When pseudomorphic Re on bare c-TaN(100) is calculated with r2SCAN+rVV10 (remark: this method missed its lab check on wetting; depends on the slab's thickness, as the crystal is unstable; includes a change of the substrate itself; a soft, vacancy-free slab, unlike the real crystal; the slab's layers can slide, which moves energies by 0.2 eV), the ΔEf (ML 1) per atom vs. unstrained bulk metal, negative for wetting is 1.73 eV, the Δγ for the first monolayer, bulk-metal reference is 2.89 J m-2 and the monolayer binding energy per adatom, relative to atoms in vacuum, for the first ML (> 0 if bound) is 6.22 eV.
We ran HSE06 + one-dimensional multiphonon theory on a Co-on-Hf substitution (Co(Hf)) in hafnium zirconium oxide HfZrO₄ in Pc (net spin 4 μB at charge +1 and 5 μB at charge 0, in a metastable form at charge +1) (remark: the same atoms are lower as another defect; may be a broken-symmetry spin state; the host also self-traps holes; from an extrapolated curve; near or past the s-wave limit, so it only shows fast capture; such values missed their lab check badly, and real capture can be far faster) and found that its direct multiphonon hole capture cross-section at 300 K, charge state 0 is 3.6e-15 cm², its direct multiphonon hole capture cross-section at 150 K, charge state 0 is 2e-15 cm², its direct multiphonon hole capture cross-section at 450 K, charge state 0 is 5.2e-15 cm², its hole capture coefficient Cp at 300 K by direct multiphonon capture, initial charge state 0 is 2.7e-08 cm³/s and its Ea of the hole-capture cross-section σp(T) around 300 K (initial charge state q = 0) is 0.03 eV.
When a full inhibitor layer of butylsilane (bound by SiH3(nBu) + H* → SiC4H11* + H2) on OH-terminated amorphous Al₂O₃ (7.2 OH nm⁻²) (1.11 nm² cell, 2.7 molecules per nm²) is calculated with r2SCAN+rVV10 (remark: one patch of a glass that a learned potential made; sensitive to the site; the slab has a lower form), the widest opening diameter with the most weakly bound molecule removed is 4.1 Å, the fractional surface coverage by the molecules' van der Waals spheres is 0.85, the maximum gap diameter, d_max is 1.9 Å and the average adsorbate height above the surface (to the top atom of each molecule) is 4.4 Å.
When nickel on the nitrogen site in freestanding monolayer h-BN is calculated with r2SCAN+rVV10 (remark: such values missed their lab check), the (+1/0) CTL above the VBM is 1.56 eV, the position of the +1/0 defect transition level relative to E_vac is -4.48 eV, the (0/−1) CTL above the VBM is 4.47 eV and the position of the 0/-1 defect transition level relative to E_vac is -1.57 eV.
When one NO molecule in SiO₂ in non-crystalline form (at one cell's bottleneck, in a ring of 7 Si and 7 O atoms, centred 2.22 Å from the nearest atom of the undisturbed glass, closest contact N to O 2.51 Å) is calculated with rev-vdW-DF2 on r2SCAN+rVV10 geometries (remark: not checked against measurements; a learned potential made the glass; the search can miss sites where the gas takes an electron or reacts), the gas permeation barrier, taken as the maximum insertion energy along the easiest path through the glass with respect to the free gas is 0.59 eV and the migration barrier from the lowest-energy site to the highest saddle point on the most favorable path through the glass is 0.89 eV.
We ran rev-vdW-DF2 on CH₃CH₂C* on Si-terminated TiSi₂(021) (C49 phase, cell with a < c < b) and found that its Bader net charge Q_ads is -1.73 e, its work function shift on adsorption at 1 adsorbate per 1.36 nm² is -0.29 eV and its highest adsorbate normal-mode frequency (harmonic approximation) is 3006 cm^-1.
We ran ωB97X-D3(BJ) on gaseous FeCpCl(CO)2⁻ (doublet, anion of: dicarbonylchloro(cyclopentadienyl)iron) and found that its q_Hirshfeld(Fe) is 0.02 e, its q_Hirshfeld(Cp) is -0.24 e, its q_Hirshfeld(Cl) is -0.56 e, its Hirshfeld group charge per coordinated carbonyl is -0.11 e, its spin population (Hirshfeld) of the iron atom is 1.01 and its Cp spin population (Hirshfeld) is 0.05.
We ran LAK on r2SCAN geometries on an O atom (bonded to 2 In, 1 Ga and 1 Zn; 2.78 Å from the defect) at an O vacancy holding one H (charge +1; as H on metal; the missing O was bonded to 1 In, 1 Ga and 1 Zn; nearest metals Zn at 1.8 Å, In at 2.0 Å, Ga at 2.8 Å, Zn at 3.0 Å and Zn at 3.3 Å) in a-InGaZnO₄ (low density, 5.24 g/cc) (remark: such values missed their lab check; a learned potential made the glass; the structure isn't a minimum in HSE06) and found that its ¹⁷O quadrupolar coupling constant C_Q is 3.11 MHz.
We ran r2SCAN + T-matrix and Boltzmann transport on substitutional S (S(Ge)) in diamond-cubic Ge (neutral, 1e20 defects/cm³) (remark: this method missed its lab check; rough, as its electronic state depends on the k-points; sensitive to a small gap between the defect's levels) and found that its lattice thermal conductivity at 300 K with defect scattering from the mass difference only is 55.4 W/mK and its κ_lat at 300 K with the defect modeled as a pure force-constant perturbation is 30.6 W/mK.
When B at an interstitial site (Bᵢ) in monoclinic HfO₂ (net spin 1 μB at charge -2 and 0 μB at charge -3, in a metastable form at charge -2) is calculated with DFT-r2SCAN (remark: one charge is never the lowest (negative U); this method missed its lab check), the (−2/−3) CTL above the VBM is 3.75 eV and the (−2/−3) CTL below the CBM is 0.84 eV.
When gaseous HfCp(NH2)2⁺ (singlet, cation of: diamido(cyclopentadienyl)hafnium) is calculated with ωB97X-D3(BJ), the center-to-ligand d_min(Hf–C) is 2.446 Å, the longest Hf(center)–C(ligand) distance is 2.476 Å, the r(Hf-N) (center to ligand) is 2.003 Å, the Cp–Hf–N bond angle is 120 degrees and the θ_N-Hf-N is 113 degrees.
We ran ωB97M-V without VV10//ωB97X-D3(BJ) on gaseous In(SiCl3)Cl2 (name: dichloro(trichlorosilyl)indium) (remark: not checked against measurements) and found that its mean static electronic polarisability is 19.7 Å³.